With LDA (VWN), we obtain for BaZn2Ge2 [I4/mmm] an electronic density of states near the Fermi level (within about 0.2 eV) of 0.206 states/eV per atom.

Calculations on LaNiZn [P4/nmm] with optB88-vdW yield an electronic density of states near the Fermi level (within about 0.2 eV) of 0.776 states/eV per atom.

With r2SCAN+rVV10, we obtain for Ta3NbNi2 [Fmm2] an electronic density of states near the Fermi level (within about 0.2 eV) of 0.920 states/eV per atom.

With HSE06, we obtain for TaRhPt2 [P4/mmm] an electronic density of states near the Fermi level (within about 0.2 eV) of 0.140 states/eV per atom.

Calculations on WMo2C3 [Amm2] with WC yield an electronic density of states near the Fermi level (within about 0.2 eV) of 0.193 states/eV per atom.

With HSE06, we obtain for YZn2Al2 [I4/mmm] an electronic density of states near the Fermi level (within about 0.2 eV) of 0.193 states/eV per atom, a G_VRH of 58.52 GPa, a polycrystalline Young's modulus (Hill) of 142.2 GPa, a stiffness matrix element C11 of 151.7 GPa, a stiffness matrix element C12 of 40.12 GPa and a stiffness matrix element C13 of 55.31 GPa.

Calculations on Nb2PtS4Se2 [P3m1] with r2SCAN+D3(BJ) yield an electronic density of states near the Fermi level (within about 0.2 eV) of 0.482 states/eV per atom.

With PBEsol, we obtain for WMoN [C2/m] an electronic density of states near the Fermi level (within about 0.2 eV) of 0.534 states/eV per atom, a Drude ħω_p (rms average over x, y and z) of 4.199 eV and a ρ × λ (directional average) of 11.89 10⁻¹⁶ Ω m².